Compound  Symmetry  Case  Functional  Result
Al$_4$P$_3$As  Amm2, orthorhombic  -  GFN1-xTB (tight binding)  G$_{VRH}$ 35.75 GPa; Hill Young's modulus E$_H$ 91.60 GPa
BaSr$_2$Hf$_3$O$_9$  P-3m1, trigonal  -  SevenNet-l3i5 (machine-learned potential)  bulk modulus 162 GPa
BaCaMg4P4  P2/m  +3% biaxial strain in the (100) plane  DFT-r2SCAN  atomic volume 24.4 Å³ per atom
NaCl-type LaS  -  at 6 GPa  rSCAN  mean density of states in a window of roughly ±0.2 eV centred on E$_F$ 0.436 states/eV per atom; average Fermi velocity 9.016 10⁵ m/s